Relaxed structures from a DFT study of Be on Si's site next to interstitial F in SiC (P63mc)

They can include metastable forms and reference structures, such as a clean host or a free molecule. Learned potentials proposed many of the starting structures, and made any amorphous part.

A periodic cell (BeC200FSi199, net moment 1 μB), relaxed in r2SCAN:
401
Lattice="15.3894 0 0 -7.6947 13.3276 0 0 0 20.1543" pbc="T T T"
Si 1.538 2.669 -0.002
Si 4.617 2.669 -0.002
Si -0.002 5.335 -0.001
Si 3.077 5.335 -0.001
Si 6.157 5.335 -0.001
Si 1.537 8 -0.001
Si 4.618 8 -0.001
Si 3.077 10.664 -0.002
C 10.772 7.717 1.733
C -3.029 10.722 1.812
C 9.184 10.722 1.812
C -0.008 0.017 1.884
C 3.077 0.013 1.885
C 6.163 0.017 1.884
C 9.234 0 1.886
C 12.31 0 1.886
C -1.539 2.664 1.888
C 1.538 2.673 1.888
C 4.617 2.673 1.888
C 7.694 2.664 1.888
C 10.772 2.66 1.887
C -0.002 5.336 1.89
C 3.077 5.336 1.889
C 6.156 5.336 1.89
C 9.223 5.305 1.888
C 12.321 5.305 1.888
C -1.549 8.002 1.891
C 1.537 7.999 1.889
C 4.618 7.999 1.889
C 7.704 8.002 1.891
C -0.002 10.662 1.887
C 3.077 10.663 1.888
C 6.157 10.662 1.887
Be -4.617 10.169 2.087
Si -0.001 1.781 2.516
Si 3.077 1.782 2.515
Si 6.156 1.781 2.516
Si 9.232 1.774 2.517
Si 12.312 1.774 2.517
Si -1.533 4.434 2.519
Si 1.539 4.448 2.518
Si 4.616 4.448 2.518
Si 7.688 4.434 2.519
Si 10.772 4.433 2.518
Si -3.069 7.084 2.516
Si -0.005 7.116 2.518
Si 3.077 7.112 2.518
Si 6.16 7.116 2.518
Si 9.224 7.084 2.516
Si -1.575 9.794 2.497
Si 1.534 9.778 2.514
Si 4.621 9.778 2.514
Si 7.729 9.794 2.497
Si -6.163 12.441 2.493
Si -3.071 12.441 2.493
Si -0.003 12.44 2.512
Si 3.077 12.439 2.515
Si 6.157 12.44 2.512
F -4.617 9.323 3.349
C 0 1.779 4.414
C 3.077 1.777 4.414
C 6.154 1.779 4.414
C 9.233 1.776 4.414
C 12.312 1.776 4.414
C -1.539 4.442 4.417
C 1.538 4.445 4.415
C 4.617 4.445 4.415
C 7.694 4.442 4.417
C 10.772 4.439 4.417
C -3.093 7.111 4.429
C -0.006 7.112 4.416
C 3.077 7.111 4.415
C 6.16 7.112 4.416
C 9.247 7.111 4.429
C -1.55 9.777 4.411
C 1.537 9.775 4.413
C 4.618 9.775 4.413
C 7.705 9.777 4.411
C -6.157 12.436 4.409
C -3.078 12.436 4.409
C -0.001 12.44 4.412
C 3.077 12.439 4.413
C 6.156 12.44 4.412
C -4.617 9.749 4.797
Si -0.003 0.003 5.035
Si 3.077 -0.001 5.033
Si 6.157 0.003 5.035
Si 9.233 -0.001 5.036
Si 12.311 -0.001 5.036
Si -1.539 2.664 5.038
Si 1.539 2.667 5.037
Si 4.616 2.667 5.037
Si 7.694 2.664 5.038
Si 10.772 2.661 5.039
Si -0.001 5.333 5.039
Si 3.077 5.333 5.037
Si 6.156 5.333 5.039
Si 9.233 5.323 5.044
Si 12.311 5.323 5.044
Si -1.544 8 5.04
Si 1.537 7.998 5.037
Si 4.618 7.998 5.037
Si 7.699 8 5.04
Si 0 10.664 5.033
Si 3.077 10.663 5.035
Si 6.155 10.664 5.033
Si -3.021 10.696 5.104
Si 9.175 10.696 5.104
Si 10.772 7.909 5.191
C -1.538 2.662 6.928
C 1.539 2.665 6.927
C 4.616 2.665 6.927
C 7.693 2.662 6.928
C 10.772 2.662 6.929
C -0.001 5.331 6.929
C 3.077 5.332 6.927
C 6.156 5.331 6.929
C 9.234 5.323 6.938
C 12.311 5.323 6.938
C -1.543 7.996 6.933
C 1.537 7.996 6.927
C 4.617 7.996 6.927
C 7.697 7.996 6.933
C -0.002 10.662 6.928
C 3.077 10.661 6.926
C 6.157 10.662 6.928
C -7.695 13.326 6.928
C -4.617 13.326 6.928
C -1.54 13.326 6.928
C 1.538 13.326 6.927
C 4.617 13.326 6.927
C 10.772 7.954 7.031
C -3.071 10.665 6.976
C 9.225 10.665 6.975
Si 1.538 0.889 7.558
Si 4.617 0.889 7.558
Si 7.694 0.887 7.558
Si 10.772 0.885 7.558
Si 13.85 0.887 7.558
Si 9.231 3.546 7.562
Si 12.313 3.546 7.562
Si 0 3.553 7.558
Si 3.077 3.554 7.557
Si 6.155 3.553 7.558
Si -1.54 6.216 7.564
Si 1.538 6.219 7.558
Si 4.616 6.219 7.558
Si 7.694 6.216 7.564
Si 10.772 6.183 7.609
Si -3.07 8.877 7.595
Si 0 8.885 7.56
Si 3.077 8.884 7.557
Si 6.154 8.885 7.56
Si 9.225 8.877 7.595
Si 1.539 11.549 7.557
Si 4.615 11.549 7.557
Si -4.617 11.559 7.582
Si -1.528 11.556 7.58
Si 7.683 11.556 7.58
C 1.538 0.888 9.454
C 4.617 0.888 9.454
C 7.694 0.887 9.454
C 10.772 0.886 9.453
C 13.85 0.887 9.454
C 9.232 3.549 9.457
C 12.312 3.549 9.457
C -0.001 3.553 9.454
C 3.077 3.554 9.453
C 6.155 3.553 9.454
C -1.541 6.218 9.459
C 1.538 6.219 9.453
C 4.616 6.219 9.453
C 7.695 6.218 9.459
C 10.772 6.202 9.488
C -3.075 8.884 9.478
C -0.001 8.885 9.456
C 3.077 8.884 9.453
C 6.155 8.884 9.456
C 9.23 8.884 9.478
C 1.539 11.549 9.453
C 4.616 11.549 9.453
C -4.617 11.552 9.47
C -1.535 11.553 9.468
C 7.689 11.553 9.468
Si -0.002 0.003 10.082
Si 3.077 0.003 10.083
Si 6.156 0.003 10.082
Si -1.538 2.663 10.078
Si 1.539 2.666 10.077
Si 4.616 2.666 10.077
Si 7.693 2.663 10.078
Si 10.772 2.662 10.079
Si -3.074 5.322 10.091
Si 0.001 5.33 10.078
Si 3.077 5.331 10.077
Si 6.154 5.33 10.078
Si 9.229 5.322 10.091
Si -1.535 7.994 10.087
Si 1.539 7.996 10.077
Si 4.615 7.996 10.077
Si 7.69 7.994 10.087
Si 10.772 7.99 10.092
Si -3.076 10.664 10.09
Si 0.003 10.661 10.082
Si 3.077 10.661 10.076
Si 6.152 10.661 10.082
Si 9.23 10.664 10.09
Si 1.539 13.326 10.077
Si 4.616 13.326 10.077
C -0.001 0.002 11.968
C 3.077 0.003 11.968
C 6.155 0.002 11.968
C 9.233 0 11.965
C 12.311 0 11.965
C -1.539 2.665 11.966
C 1.539 2.667 11.965
C 4.616 2.667 11.965
C 7.693 2.665 11.966
C 10.772 2.664 11.967
C -3.075 5.328 11.975
C 0.001 5.331 11.966
C 3.077 5.331 11.965
C 6.154 5.331 11.966
C 9.23 5.328 11.975
C -1.537 7.995 11.972
C 1.539 7.996 11.965
C 4.616 7.996 11.965
C 7.692 7.995 11.972
C 10.772 7.995 11.975
C -6.157 10.663 11.973
C -3.077 10.663 11.973
C 0.001 10.662 11.968
C 3.077 10.662 11.964
C 6.153 10.662 11.968
Si 0 1.779 12.597
Si 3.077 1.78 12.597
Si 6.154 1.779 12.597
Si 9.233 1.777 12.597
Si 12.312 1.777 12.597
Si -1.536 4.441 12.599
Si 1.539 4.443 12.597
Si 4.615 4.443 12.597
Si 7.691 4.441 12.599
Si 10.772 4.44 12.6
Si -3.076 7.106 12.601
Si 0.002 7.107 12.599
Si 3.077 7.108 12.597
Si 6.153 7.107 12.599
Si 9.231 7.106 12.601
Si -4.617 9.774 12.6
Si -1.538 9.773 12.599
Si 1.54 9.773 12.597
Si 4.615 9.773 12.597
Si 7.692 9.773 12.599
Si -6.156 12.442 12.598
Si -3.078 12.442 12.598
Si 0 12.44 12.597
Si 3.077 12.439 12.596
Si 6.155 12.44 12.597
C 0 1.781 14.49
C 3.077 1.781 14.49
C 6.155 1.781 14.49
C 9.233 1.778 14.491
C 12.312 1.778 14.491
C -1.536 4.442 14.491
C 1.539 4.445 14.492
C 4.616 4.445 14.492
C 7.691 4.442 14.491
C 10.772 4.442 14.492
C -3.077 7.108 14.492
C 0.002 7.108 14.492
C 3.077 7.109 14.492
C 6.153 7.108 14.492
C 9.232 7.108 14.492
C -4.617 9.775 14.49
C -1.538 9.774 14.49
C 1.54 9.773 14.49
C 4.615 9.773 14.49
C 7.693 9.774 14.49
C -6.156 12.443 14.489
C -3.078 12.443 14.489
C 0 12.44 14.49
C 3.077 12.44 14.49
C 6.155 12.44 14.49
Si -0.001 0.004 15.111
Si 3.077 0.005 15.112
Si 6.155 0.004 15.111
Si 9.233 0.001 15.114
Si 12.311 0.001 15.114
Si -1.538 2.667 15.115
Si 1.539 2.668 15.115
Si 4.616 2.668 15.115
Si 7.693 2.667 15.115
Si 10.772 2.666 15.114
Si -3.076 5.33 15.111
Si 0.001 5.332 15.116
Si 3.077 5.333 15.116
Si 6.154 5.332 15.116
Si 9.23 5.33 15.111
Si -4.617 7.998 15.111
Si -1.537 7.997 15.112
Si 1.539 7.998 15.116
Si 4.615 7.998 15.116
Si 7.692 7.997 15.112
Si -6.157 10.665 15.11
Si -3.077 10.665 15.11
Si 0.002 10.662 15.111
Si 3.077 10.663 15.114
Si 6.153 10.662 15.111
C -0.002 0.008 16.995
C 3.077 0.007 16.996
C 6.156 0.008 16.995
C 9.233 0.001 17.002
C 12.311 0.001 17.002
C -1.539 2.668 17.002
C 1.538 2.67 17.003
C 4.616 2.67 17.003
C 7.694 2.668 17.002
C 10.772 2.666 17.002
C -3.074 5.33 16.995
C 0 5.333 17.004
C 3.077 5.334 17.005
C 6.155 5.333 17.004
C 9.229 5.33 16.995
C -4.617 7.998 16.996
C -1.537 7.998 16.998
C 1.539 7.998 17.004
C 4.616 7.998 17.004
C 7.692 7.998 16.998
C -6.159 10.669 16.992
C -3.076 10.669 16.992
C 0.004 10.663 16.996
C 3.077 10.663 17.002
C 6.151 10.663 16.996
Si 1.538 0.892 17.631
Si 4.617 0.892 17.631
Si 7.695 0.891 17.631
Si 10.772 0.889 17.633
Si 13.849 0.891 17.631
Si -0.001 3.557 17.635
Si 3.077 3.557 17.635
Si 6.156 3.557 17.635
Si 9.233 3.554 17.632
Si 12.311 3.554 17.632
Si -1.54 6.222 17.632
Si 1.538 6.222 17.635
Si 4.616 6.222 17.635
Si 7.694 6.222 17.632
Si 10.772 6.212 17.611
Si -3.074 8.892 17.619
Si -0.001 8.888 17.633
Si 3.077 8.887 17.635
Si 6.155 8.888 17.633
Si 9.229 8.892 17.619
Si -4.617 11.558 17.621
Si -1.531 11.559 17.618
Si 1.539 11.552 17.632
Si 4.616 11.552 17.632
Si 7.686 11.559 17.618
C 1.537 0.894 19.526
C 4.618 0.894 19.526
C 7.697 0.894 19.526
C 10.772 0.889 19.528
C 13.847 0.894 19.526
C -0.002 3.558 19.53
C 3.077 3.558 19.53
C 6.156 3.558 19.53
C 9.233 3.553 19.527
C 12.311 3.553 19.527
C -1.542 6.223 19.529
C 1.538 6.222 19.531
C 4.617 6.222 19.531
C 7.696 6.223 19.529
C 10.772 6.199 19.495
C -3.073 8.898 19.507
C -0.003 8.888 19.529
C 3.077 8.887 19.531
C 6.157 8.888 19.529
C 9.227 8.898 19.507
C -4.617 11.563 19.506
C -1.522 11.566 19.497
C 1.541 11.552 19.528
C 4.614 11.552 19.528
C 7.676 11.566 19.497
Si 3.077 0.005 20.147
Si 6.16 0.005 20.146
Si 15.385 0.005 20.146
Si 9.233 5.328 20.148
Si 12.311 5.328 20.148
Si -4.617 7.997 20.076
Si -3.06 10.688 20.121
Si -0.002 10.668 20.149
Si 6.156 10.668 20.149
Si 9.215 10.688 20.121
Si 9.233 0.001 20.15
Si 12.311 0.001 20.15
Si -1.54 2.667 20.152
Si 7.695 2.667 20.152
Si 10.772 2.665 20.151
Si -1.547 8.002 20.15
Si 7.701 8.002 20.15

A periodic cell (BeC200FSi199, charge -1), relaxed in r2SCAN:
401
Lattice="15.3894 0 0 -7.6947 13.3276 0 0 0 20.1543" pbc="T T T"
Si 0 0.001 -0.001
Si 3.082 0.002 -0.001
Si 12.307 0.002 -0.001
Si 1.542 2.668 -0.001
Si 13.847 2.668 -0.001
Si 0 5.332 0
Si -6.156 10.66 -0.001
Si -3.078 10.661 -0.001
Si 3.077 10.661 -0.001
Si 6.155 10.66 -0.001
C 7.694 2.589 1.733
C 6.131 5.355 1.813
C 9.258 5.355 1.813
C 0 0.002 1.888
C 3.079 0.004 1.888
C 12.31 0.004 1.888
C 1.541 2.667 1.889
C 4.625 2.67 1.886
C 10.763 2.67 1.886
C 13.848 2.667 1.889
C -3.079 5.33 1.888
C 0 5.331 1.889
C 3.078 5.33 1.888
C -4.618 8.002 1.889
C -1.539 7.997 1.887
C 1.539 7.997 1.887
C 4.618 8.002 1.889
C 7.694 7.996 1.887
C -6.157 10.664 1.889
C -3.079 10.663 1.889
C 0 10.661 1.886
C 3.079 10.663 1.889
C 6.156 10.664 1.889
C -1.542 13.323 1.886
C 1.541 13.323 1.886
Be 7.694 4.452 1.987
Si 0 1.781 2.516
Si 3.092 1.786 2.513
Si 6.205 1.806 2.473
Si 9.184 1.806 2.473
Si 12.296 1.786 2.513
Si -1.546 4.446 2.513
Si 1.545 4.446 2.513
Si 4.666 4.463 2.487
Si 10.723 4.463 2.487
Si -3.084 7.107 2.511
Si 0 7.108 2.514
Si 3.083 7.107 2.511
Si 6.164 7.065 2.488
Si 9.225 7.065 2.488
Si -4.617 9.77 2.513
Si -1.54 9.775 2.514
Si 1.539 9.775 2.514
Si 4.617 9.77 2.513
Si 7.694 9.765 2.514
Si -6.154 12.442 2.516
Si -3.072 12.444 2.513
Si 0 12.444 2.51
Si 3.072 12.444 2.513
Si 6.153 12.442 2.516
F 7.697 4.07 3.477
C 0 1.781 4.414
C 3.086 1.784 4.414
C 6.181 1.797 4.419
C 9.208 1.797 4.419
C 12.303 1.784 4.414
C -1.542 4.445 4.414
C 1.541 4.445 4.414
C 4.633 4.453 4.413
C 10.756 4.453 4.414
C -3.078 7.111 4.413
C 0 7.11 4.413
C 3.077 7.111 4.413
C 6.154 7.105 4.414
C 9.235 7.105 4.414
C -4.616 9.779 4.414
C -1.539 9.776 4.413
C 1.538 9.776 4.413
C 4.616 9.779 4.414
C 7.694 9.774 4.415
C -6.155 12.443 4.414
C -3.074 12.447 4.414
C 0 12.441 4.413
C 3.074 12.446 4.414
C 6.154 12.443 4.414
C 7.695 4.454 4.873
Si 0 0.003 5.034
Si 3.081 0.006 5.033
Si 6.161 0.01 5.032
Si 9.228 0.01 5.032
Si 12.307 0.006 5.033
Si 1.543 2.669 5.033
Si 4.632 2.674 5.03
Si 10.757 2.674 5.03
Si 13.846 2.669 5.033
Si 0 5.333 5.033
Si 3.082 5.334 5.031
Si 12.307 5.334 5.031
Si -4.617 8.001 5.031
Si -1.54 7.998 5.033
Si 1.539 7.998 5.033
Si 4.616 8.001 5.031
Si 7.694 7.993 5.031
Si -6.156 10.664 5.033
Si -3.077 10.667 5.033
Si 0 10.666 5.034
Si 3.076 10.667 5.033
Si 6.156 10.664 5.033
Si 6.096 5.377 5.134
Si 9.293 5.377 5.134
Si 7.694 2.598 5.205
C 0 0.002 6.926
C 3.079 0.003 6.927
C 12.31 0.003 6.927
C -1.541 2.667 6.926
C 1.54 2.667 6.926
C 4.621 2.668 6.932
C 10.768 2.668 6.932
C -3.079 5.334 6.93
C 0 5.332 6.925
C 3.078 5.334 6.93
C -4.616 7.998 6.93
C -1.539 7.998 6.926
C 1.539 7.998 6.926
C 4.615 7.998 6.93
C 7.694 7.997 6.931
C -6.156 10.664 6.926
C -3.079 10.663 6.926
C 0 10.662 6.927
C 3.078 10.663 6.926
C 6.156 10.664 6.926
C -1.538 13.325 6.934
C 1.537 13.325 6.934
C 7.694 2.624 7.049
C 6.138 5.344 7.003
C 9.251 5.344 7.003
Si 1.539 0.89 7.555
Si 4.619 0.889 7.56
Si 7.694 0.856 7.611
Si 10.77 0.889 7.56
Si 13.849 0.89 7.555
Si 6.147 3.549 7.601
Si 9.242 3.549 7.601
Si 0 3.555 7.554
Si 3.079 3.556 7.558
Si 12.31 3.556 7.558
Si -1.538 6.22 7.555
Si 1.538 6.22 7.555
Si 4.601 6.231 7.591
Si 7.694 6.232 7.593
Si 10.788 6.231 7.591
Si -3.078 8.888 7.556
Si 0 8.886 7.555
Si 3.077 8.887 7.556
Si 6.155 8.887 7.558
Si 9.234 8.887 7.558
Si -1.541 11.549 7.557
Si 1.541 11.549 7.557
Si -4.617 11.552 7.555
Si 4.616 11.552 7.555
Si 7.694 11.552 7.555
C 1.539 0.889 9.452
C 4.618 0.888 9.458
C 7.694 0.87 9.491
C 10.771 0.888 9.458
C 13.85 0.889 9.452
C 0 3.555 9.452
C 3.078 3.555 9.456
C 6.151 3.554 9.485
C 9.238 3.554 9.485
C 12.311 3.555 9.456
C -1.538 6.22 9.453
C 1.537 6.22 9.453
C 4.607 6.226 9.477
C 7.694 6.224 9.479
C 10.782 6.226 9.477
C -3.077 8.886 9.454
C 0 8.885 9.452
C 3.077 8.886 9.454
C 6.155 8.886 9.456
C 9.234 8.886 9.456
C -1.54 11.548 9.455
C 1.54 11.548 9.455
C -4.617 11.551 9.452
C 4.616 11.551 9.452
C 7.694 11.552 9.452
Si 0 0.001 10.075
Si 3.077 0 10.076
Si 12.312 0 10.076
Si -1.538 2.666 10.076
Si 1.538 2.666 10.076
Si 4.612 2.664 10.088
Si 7.694 2.659 10.094
Si 10.777 2.664 10.088
Si -3.073 5.332 10.085
Si 0 5.331 10.076
Si 3.072 5.332 10.085
Si 6.151 5.335 10.094
Si 9.238 5.335 10.094
Si -4.614 8.002 10.085
Si -1.539 7.997 10.076
Si 1.538 7.997 10.076
Si 4.614 8.002 10.085
Si 7.694 8.002 10.086
Si -6.156 10.664 10.076
Si -3.079 10.662 10.076
Si 0 10.661 10.076
Si 3.078 10.662 10.076
Si 6.155 10.664 10.076
Si -1.543 13.32 10.09
Si 1.543 13.32 10.09
C 0 0 11.964
C 3.076 -0.001 11.965
C 12.313 -0.001 11.965
C -1.538 2.665 11.965
C 1.537 2.665 11.965
C 4.613 2.664 11.972
C 7.694 2.663 11.976
C 10.776 2.664 11.972
C -3.075 5.33 11.97
C 0 5.331 11.965
C 3.074 5.33 11.97
C 6.154 5.333 11.976
C 9.235 5.333 11.976
C -4.617 8 11.97
C -1.539 7.997 11.965
C 1.538 7.997 11.965
C 4.616 8 11.97
C 7.694 8.001 11.971
C -6.156 10.664 11.965
C -3.079 10.662 11.965
C 0 10.661 11.965
C 3.078 10.662 11.965
C 6.156 10.664 11.965
C -1.543 13.324 11.974
C 1.543 13.324 11.974
Si 0 1.777 12.596
Si 3.074 1.775 12.599
Si 6.153 1.775 12.601
Si 9.236 1.775 12.601
Si 12.315 1.775 12.599
Si -1.537 4.441 12.598
Si 1.537 4.441 12.598
Si 4.614 4.442 12.601
Si 7.694 4.443 12.602
Si 10.775 4.442 12.601
Si -3.077 7.109 12.598
Si 0 7.108 12.597
Si 3.077 7.109 12.598
Si 6.155 7.111 12.601
Si 9.234 7.111 12.601
Si -4.618 9.776 12.598
Si -1.54 9.773 12.597
Si 1.539 9.773 12.597
Si 4.617 9.776 12.598
Si 7.694 9.777 12.599
Si -6.157 12.44 12.597
Si -3.082 12.437 12.599
Si 0 12.437 12.599
Si 3.082 12.437 12.599
Si 6.156 12.44 12.597
C 0 1.776 14.491
C 3.074 1.775 14.49
C 6.153 1.775 14.489
C 9.236 1.775 14.489
C 12.315 1.775 14.49
C -1.537 4.441 14.49
C 1.537 4.441 14.49
C 4.614 4.442 14.49
C 7.694 4.443 14.489
C 10.774 4.442 14.49
C -3.078 7.108 14.491
C 0 7.108 14.491
C 3.077 7.108 14.491
C 6.155 7.111 14.49
C 9.233 7.111 14.49
C -4.618 9.776 14.49
C -1.54 9.773 14.491
C 1.539 9.773 14.491
C 4.618 9.776 14.49
C 7.694 9.777 14.491
C -6.157 12.439 14.491
C -3.083 12.437 14.489
C 0 12.437 14.49
C 3.082 12.437 14.489
C 6.157 12.439 14.491
Si 0 0 15.117
Si 3.076 -0.001 15.116
Si 12.313 -0.001 15.116
Si -1.538 2.665 15.117
Si 1.538 2.665 15.117
Si 4.614 2.664 15.113
Si 7.694 2.664 15.111
Si 10.775 2.664 15.113
Si -3.076 5.33 15.113
Si 0 5.33 15.116
Si 3.075 5.33 15.113
Si 6.155 5.332 15.112
Si 9.234 5.332 15.112
Si -4.617 7.999 15.113
Si -1.539 7.996 15.116
Si 1.539 7.996 15.116
Si 4.617 7.999 15.114
Si 7.694 7.999 15.115
Si -6.157 10.663 15.117
Si -3.08 10.662 15.116
Si 0 10.662 15.115
Si 3.079 10.662 15.116
Si 6.156 10.663 15.117
Si -1.544 13.325 15.109
Si 1.543 13.325 15.109
C 0 0 17.004
C 3.076 -0.001 17.003
C 12.313 -0.001 17.003
C -1.538 2.665 17.003
C 1.538 2.665 17.003
C 4.612 2.663 16.993
C 7.694 2.661 16.988
C 10.777 2.663 16.993
C -3.074 5.329 16.995
C 0 5.331 17.003
C 3.074 5.329 16.995
C 6.153 5.333 16.99
C 9.236 5.333 16.99
C -4.617 8.001 16.996
C -1.539 7.996 17.003
C 1.539 7.996 17.003
C 4.616 8.001 16.996
C 7.694 8 16.997
C -6.156 10.663 17.004
C -3.079 10.661 17.002
C 0 10.661 17.002
C 3.079 10.661 17.002
C 6.156 10.663 17.004
C -1.546 13.321 16.988
C 1.545 13.321 16.988
Si 1.539 0.889 17.636
Si 4.618 0.889 17.632
Si 7.694 0.874 17.608
Si 10.771 0.889 17.632
Si 13.85 0.889 17.636
Si 0 3.554 17.637
Si 3.079 3.554 17.634
Si 6.153 3.554 17.62
Si 9.236 3.554 17.62
Si 12.31 3.554 17.634
Si -1.54 6.218 17.635
Si 1.539 6.218 17.635
Si 4.612 6.222 17.622
Si 7.694 6.22 17.626
Si 10.777 6.222 17.622
Si -3.079 8.885 17.635
Si 0 8.884 17.635
Si 3.079 8.885 17.635
Si 6.156 8.884 17.635
Si 9.233 8.884 17.635
Si -1.54 11.55 17.633
Si 1.54 11.55 17.633
Si -4.617 11.551 17.636
Si 4.617 11.551 17.636
Si 7.694 11.551 17.636
C 1.539 0.889 19.53
C 4.618 0.888 19.525
C 7.694 0.855 19.471
C 10.771 0.888 19.525
C 13.85 0.889 19.53
C 0 3.554 19.531
C 3.078 3.554 19.527
C 6.151 3.554 19.494
C 9.238 3.554 19.494
C 12.31 3.554 19.527
C -1.538 6.219 19.528
C 1.537 6.219 19.528
C 4.602 6.228 19.498
C 7.694 6.223 19.505
C 10.787 6.228 19.498
C -3.078 8.886 19.528
C 0 8.884 19.528
C 3.077 8.886 19.528
C 6.155 8.886 19.528
C 9.234 8.886 19.528
C -1.541 11.546 19.526
C 1.541 11.546 19.526
C -4.617 11.551 19.53
C 4.617 11.551 19.53
C 7.694 11.551 19.53
Si 6.162 -0.001 20.146
Si 9.227 -0.001 20.146
Si 7.694 2.633 20.094
Si 4.628 2.671 20.149
Si 10.76 2.671 20.149
Si 6.142 5.339 20.135
Si 9.247 5.339 20.135
Si 3.082 5.334 20.151
Si 12.307 5.334 20.151
Si -1.54 7.996 20.152
Si 1.539 7.996 20.152
Si 4.616 7.992 20.152
Si 7.694 7.987 20.151
Si 10.773 7.992 20.152
Si 0 10.662 20.151
